Compound; Symmetry; System; Theory; Result
Os4IrCoSi2; P-4m2; -; LDA; heat of formation 0.0 eV/atom
barium indium gallium oxide Ba₂InGaO₅; Cm, no. 8; biaxially strained by +1% in the (001) plane; CAM-B3LYP; computed VBM–CBM gap 6.4 eV
ZrTaW2C4; C2/m; at 4.5 GPa; r2SCAN; "unit-cell edge length a 10.38 Å; lattice parameter b 3.136 Å; c 5.493 Å; mass density 12.95 g cm⁻³; mean NN distance 2.172 Å; shortest Ta–neighbor distance in the first coordination shell 2.193 Å"
CdTiO3; Pnma; +1.6% uniaxial strain along [001]; r2SCAN; "longest Ti–X distance (X = first-shell neighbor) 1.984 Å; strain averaged over the two transverse directions -0.472 %"